Q: What does ωB97M-V//ωB97X-D3(BJ) give for a reaction intermediate of Ti(CH3)Cl3 + AlH(CH3)2 → TiH(CH3)Cl2 + Al(CH3)2Cl (ligand exchange, gas phase) (in the singlet state, with the new bonds and those yet to be cleaved) (remark: not checked against measurements)?
A: The enthalpy relative to the separated reactants at 298 K is -87.5 kJ/mol.

Q: What does ωB97M-V//ωB97X-D3(BJ) give for the product adduct in the gas-phase ligand-exchange reaction of VCl4 with Al(C2H5)3 to give V(C2H5)Cl3 and Al(C2H5)2Cl (2S+1 = 2) (remark: not checked against measurements)?
A: The enthalpy relative to the separated reactants at 298 K is -164.4 kJ/mol.

Q: What does PW6B95-D3(BJ)//ωB97X-D3(BJ) give for the reactant complex of the gas-phase oxygen transfer RhCl(PF3)2 + N2O → RhOCl(PF3)2 + N2 (multiplicity = 1) (remark: not checked against measurements)?
A: The enthalpy relative to the separated reactants at 298 K is -47.6 kJ/mol.

Task: estimate the r2SCAN-D4//ωB97X-D3(BJ) result for the reactant complex (RC) of the protolysis WCl4F(g) + HF(g) → WCl3F2(g) + HCl(g) (2S+1 = 2) (remark: not checked against measurements; strong spin-orbit coupling is left out).
Answer: enthalpy relative to the separated reactants at 298 K -31.5 kJ/mol

Task: estimate the PW6B95-D3(BJ)//ωB97X-D3(BJ) result for the prereaction complex for the ligand exchange MoH(O)2Cl(g) + BH3(g) → MoH2(O)2(g) + BH2Cl(g) (multiplicity = 1) (remark: not checked against measurements).
Answer: enthalpy relative to the separated reactants at 298 K -148.2 kJ/mol

Q: What does PBE0-D3(BJ)//ωB97X-D3(BJ) give for the reactant complex (RC) of the protolysis NiCl2(g) + H2O2(g) → Ni(OOH)Cl(g) + HCl(g) (S = 1) (remark: not checked against measurements)?
A: The enthalpy relative to the separated reactants at 298 K is -77.7 kJ/mol.

Q: What does PBE0-D3(BJ)//ωB97X-D3(BJ) give for the product complex of the gas-phase protolysis Rh(MeCp)(chd) + CH3SH → Rh(CH3S)(chd) + MeCpH (singlet; MeCpH: 1-methylcyclopentadiene, chd: 1,3-cyclohexadiene) (remark: not checked against measurements)?
A: The enthalpy relative to the separated reactants at 298 K is 18.3 kJ/mol.

Q: What does PW6B95-D3(BJ)//ωB97X-D3(BJ) give for the product complex of the gas-phase protolysis AlHCl2 + H2 → AlH2Cl + HCl (singlet) (remark: not checked against measurements)?
A: The enthalpy relative to the separated reactants at 298 K is 117.3 kJ/mol.

Q: What does r2SCAN-D4//ωB97X-D3(BJ) give for the reactant complex of the gas-phase ligand exchange Ir(CH2CHCHCH2)Cp + Al(CH3)3 → Ir(CH2CHCHCH2)(CH3) + Al(CH3)2Cp (multiplicity = 1) (remark: not checked against measurements)?
A: The enthalpy relative to the separated reactants at 298 K is -52.0 kJ/mol.

Task: estimate the ωB97M-V//ωB97X-D3(BJ) result for the reactant complex of the protolysis reaction MoOF4 + (CH3)2NNH2 → MoO(CH3N(CH3)NH)F3 + HF in the gas phase (multiplicity = 1) (remark: not checked against measurements).
Answer: enthalpy relative to the separated reactants at 298 K -98.2 kJ/mol

Q: What does ωB97M-V//ωB97X-D3(BJ) give for an intermediate local minimum on the PES of the gas-phase insertion AlF3 + SiHCl → Al(SiHClF)F2 (singlet, containing both reactant and product bonds, off the reaction pathway) (remark: not checked against measurements)?
A: The enthalpy relative to the separated reactants at 298 K is -106.6 kJ/mol.

Task: estimate the r2SCAN-D4//ωB97X-D3(BJ) result for the pre-reactive complex of the gas-phase protonolysis reaction MoO2F2 + HN(CH3)2 -> MoO2(N(CH3)2)F + HF (multiplicity = 1) (remark: not checked against measurements).
Answer: enthalpy relative to the separated reactants at 298 K -110.9 kJ/mol

Q: What does ωB97M-V//ωB97X-D3(BJ) give for the product complex of the gas-phase ligand exchange Ni(CH2CHCH2)Cp + SiH2I2 → NiCpI + SiH2ICH2CHCH2 (multiplicity = 1) (remark: not checked against measurements)?
A: The enthalpy relative to the separated reactants at 298 K is -68.5 kJ/mol.

Task: estimate the ωB97M-V//ωB97X-D3(BJ) result for the product adduct in the gas-phase ligand-exchange reaction of RhHCl2 with BH3 to give RhH2Cl and BH2Cl (S = 1) (remark: not checked against measurements).
Answer: enthalpy relative to the separated reactants at 298 K -123.9 kJ/mol

Task: estimate the PW6B95-D3(BJ)//ωB97X-D3(BJ) result for the reactant complex of the gas-phase abstraction MoCl4 + GeH3 → MoCl3 + GeH3Cl (quartet) (remark: not checked against measurements).
Answer: enthalpy relative to the separated reactants at 298 K -53.4 kJ/mol

Task: estimate the ωB97M-V//ωB97X-D3(BJ) result for the entrance-channel complex of the gas-phase Ru(CH2CHCH2)2 + CH3CH2I → Ru(CH2CHCH2)2(C2H5)I oxidative addition (multiplicity = 1) (remark: not checked against measurements).
Answer: enthalpy relative to the separated reactants at 298 K -75.7 kJ/mol

Task: estimate the r2SCAN-D4//ωB97X-D3(BJ) result for the CrO2Cl2···CH3 pre-reaction complex for gas-phase abstraction leading to CrO2Cl + CH3Cl (2S+1 = 2) (remark: not checked against measurements).
Answer: enthalpy relative to the separated reactants at 298 K -2.2 kJ/mol

Q: What does r2SCAN-D4//ωB97X-D3(BJ) (ωB97X-V for some structures) give for the prereaction complex for the ligand exchange WHCl4(g) + BH3(g) → WH2Cl3(g) + BH2Cl(g) (2S+1 = 2) (remark: not checked against measurements; strong spin-orbit coupling is left out)?
A: The enthalpy relative to the separated reactants at 298 K is -124.2 kJ/mol.

Q: What does ωB97M-V//ωB97X-D3(BJ) give for the reactant complex of the gas-phase abstraction Al(CH3CH(CH3)O)(CH3)2 + Br → Al(CH3CH(CH2)O)(CH3)2 + HBr (2S+1 = 2) (remark: not checked against measurements)?
A: The enthalpy relative to the separated reactants at 298 K is -114.9 kJ/mol.

Q: What does PW6B95-D3(BJ)//ωB97X-D3(BJ) give for the product adduct in the gas-phase ligand-exchange reaction of Ta(CH3)3Cl2 with AlCl3 to give Ta(CH3)2Cl3 and Al(CH3)Cl2 (multiplicity = 1) (remark: not checked against measurements)?
A: The enthalpy relative to the separated reactants at 298 K is -86.2 kJ/mol.

Q: What does PBE0-D3(BJ)//ωB97X-D3(BJ) (ωB97X-V for some structures) give for the post-reactive complex in the gas-phase reaction of RuHF4 with H2 to give RuH2F3 and HF (multiplicity = 4) (remark: not checked against measurements)?
A: The enthalpy relative to the separated reactants at 298 K is 85.3 kJ/mol.

Task: estimate the r2SCAN-D4//ωB97X-D3(BJ) result for the prereaction complex for the ligand exchange PtCl2(CO)2(g) + Al(C2H5)3(g) → Pt(C2H5)Cl(CO)2(g) + Al(C2H5)2Cl(g) (multiplicity = 1) (remark: not checked against measurements).
Answer: enthalpy relative to the separated reactants at 298 K -49.8 kJ/mol

Task: estimate the PW6B95-D3(BJ)//ωB97X-D3(BJ) result for the product adduct in the gas-phase ligand-exchange reaction of Co(CH2CHCH2)(CO)3 with Al(C2H5)3 to give Co(C2H5)(CO)3 and Al(CH2CHCH2)(C2H5)2 (multiplicity = 1) (remark: not checked against measurements).
Answer: enthalpy relative to the separated reactants at 298 K 16.7 kJ/mol

Q: What does PW6B95-D3(BJ)//ωB97X-D3(BJ) give for the reactant complex (RC) of the protolysis Rh(CH3O)Cl2(g) + CH3OH(g) → Rh(CH3O)2Cl(g) + HCl(g) (multiplicity = 1) (remark: not checked against measurements)?
A: The enthalpy relative to the separated reactants at 298 K is -78.8 kJ/mol.

Q: What does PW6B95-D3(BJ)//ωB97X-D3(BJ) give for the reactant complex of the gas-phase ligand exchange Ga(C2H5)F2 + Zn(C2H5)2 → Ga(C2H5)2F + Zn(C2H5)F (singlet) (remark: not checked against measurements)?
A: The enthalpy relative to the separated reactants at 298 K is -44.9 kJ/mol.

Task: estimate the ωB97M-V//ωB97X-D3(BJ) result for the product complex of the gas-phase abstraction Mo(PhMe)2 + OH → Mo(cyclo[C(CH2)CHCHCHCHCH])(PhMe) + H2O (2S+1 = 2) (remark: not checked against measurements).
Answer: enthalpy relative to the separated reactants at 298 K -156.7 kJ/mol

Q: What does PBE0-D3(BJ)//ωB97X-D3(BJ) give for the product complex of the gas-phase ligand exchange Nb(N(CH3)2)5 + BH3 → NbH(N(CH3)2)4 + BH2N(CH3)2 (multiplicity = 1) (remark: not checked against measurements)?
A: The enthalpy relative to the separated reactants at 298 K is -180.2 kJ/mol.

Task: estimate the PW6B95-D3(BJ)//ωB97X-D3(BJ) result for the product complex of the gas-phase protolysis RhCl2I + HI → RhClI2 + HCl (triplet) (remark: not checked against measurements).
Answer: enthalpy relative to the separated reactants at 298 K -78.4 kJ/mol

Q: What does PBE0-D3(BJ)//ωB97X-D3(BJ) give for the product complex of the gas-phase ligand exchange Cu(dmap)2 + SiH2I2 → Cu(dmap)I + SiH2IOCH(CH2N(CH3)2)(CH3) (doublet; dmap: 1-dimethylamino-2-propoxide) (remark: not checked against measurements)?
A: The enthalpy relative to the separated reactants at 298 K is -153.6 kJ/mol.

Task: estimate the PW6B95-D3(BJ)//ωB97X-D3(BJ) result for the reactant complex of the gas-phase ligand exchange SiH(CH3)2(N(CH3)2) + BH3 → SiH2(CH3)(N(CH3)2) + BH2CH3 (multiplicity = 1) (remark: not checked against measurements).
Answer: enthalpy relative to the separated reactants at 298 K -140.6 kJ/mol

Task: estimate the ωB97M-V//ωB97X-D3(BJ) result for the reactant complex of the gas-phase protolysis TiCp(OH)Cl2 + H2O → TiCp(OH)2Cl + HCl (multiplicity = 1) (remark: not checked against measurements).
Answer: enthalpy relative to the separated reactants at 298 K -34.4 kJ/mol

Task: estimate the ωB97M-V//ωB97X-D3(BJ) result for the product complex of the gas-phase protolysis TaH2(NH2)Cp2 + NH3 → TaH(NH2)2Cp2 + H2 (multiplicity = 1) (remark: not checked against measurements).
Answer: enthalpy relative to the separated reactants at 298 K 14.7 kJ/mol